Calculated properties

DFT-HSE06 run on AsGa, iridium on the gallium site, charge 0, spin 1, about Cs symmetry, nucleus: As with 1 Ir at 2.40 Å and 3 Ga at 2.45 to 2.49 Å, 2.4 Å from the atom with the most spin, mean of 2 alike (remark: the ground state is unsure; the isotropic part lacks core polarization; in a test radical the isotropic part was over 25% off the all-electron value) finished: principal ⁷⁵As hyperfine value (smallest in size) = 42.7 MHz, principal ⁷⁵As hyperfine value (middle in size) = 48.4 MHz, principal ⁷⁵As hyperfine value (largest in size) = 92.4 MHz